DFT results

Q: What does r2SCAN meta-GGA give for Rb3Ta3V2O14 (space group P31m)?
A: The magnetization M is 0.00 μ_B/atom.